Formula, System, Method, Remark, Result
gas-phase dissociation ZrCpH2⁻ → ZrH2 + Cp⁻, -, ωB97M-V//ωB97X-D3(BJ), not checked against measurements, dissociation energy D_0 3.58 eV
Bi on B's site in free-standing monolayer h-BN, -, hybrid DFT (HSE06), such values missed their lab check, (0/-) charge transition level above the VBM 5.31 eV; (0/-1) transition level referenced to vacuum -1.25 eV
transition structure for gas-phase silyl-group transfer between Nb(CH3O)5 and Si2H6 to form Nb(CH3O)4(SiH3) and SiH3OCH3, singlet pathway, ωB97X-D3(BJ), -, Nb-O distance (breaking bond) 2.17 Å; MBO of the breaking Nb–O bond 0.36; length of the breaking Si–Si bond 2.51 Å; Si-Si Mayer bond order (breaking bond) 0.71; Nb-Si distance (forming bond) 2.90 Å; Mayer's bond order for the nascent niobium-silicon bond 0.38
reaction Ti(N(CH3)2)3Cp(g) + 3 AlH3(N(CH3)3)(g) → Al3Ti(s) + 3 N(CH3)3(g) + 3 CH3NCH2(g) + 3/2 C2H4(g) + 3/2 H2(g) + 2 CH4(g), -, ωB97M(2) with measured sublimation enthalpies and rev-vdW-DF2's formation energy of the solid, the same calculation in ωB97M-V missed its lab check, Δ_rH(298 K) 2.11 eV
elementary step Co(CH3CH(CH2)NC(CH3)NCH(CH3)CH3)(ads) → Co(ads) + CH3CH(CH2)NC(CH3)NCH(CH3)CH3(ads) on the Co(0001) surface, -, RPBE//rev-vdW-DF2, -, transition-state energy relative to the adsorbed reactant 1.48 eV
reaction Al(MeCp)Cl* → AlCl* + (MeCp)* on Al/Sc-terminated Al3Sc(111), -, harmonic transition-state theory on r²SCAN+rVV10//rev-vdW-DF2, the same calculation in rev-vdW-DF2 missed its lab check on barriers; the saddle is mainly another motion than the bond's breaking, "log10(k_1/s⁻¹), forward step, T = 200 °C 9.2; log10(k_1/s⁻¹), forward step, T = 300 °C 9.7; log10(k_1/s⁻¹), forward step, T = 400 °C 10.0; log10 of the reverse rate constant in s⁻¹ at 300 °C, per site at unit coverages 4.8"
polar orthorhombic (Pca21) Hf0.5Zr0.5O2 with Sc on 6.25% of the cation sites and compensating vacancies on 1.56% of the O sites, "film orientation (111), biaxial strain -2%, alloy model: one Hf15Zr15Sc2O63 SQS, domain state: single, tensor axes: 1 = long axis, 3 = P direction from the fluorite reference", DFT (PBEsol), not checked against measurements, "clamped-film piezoelectric coefficient d33,f along the film normal -2.65 pm/V"
"ClF3 adsorbed on hydroxylated hexagonal La2O3(0001), with 10.0 OH per nm²", "coverage 0.83 per nm², intact", HSE06-D3//r²SCAN+rVV10, "not checked against measurements; one of several forms of this termination; the surface is metastable, as it has a lower form; at best metastable, as a reacted form is lower in r2SCAN+rVV10", E_ad (negative values indicate attraction to the surface) -1.73 eV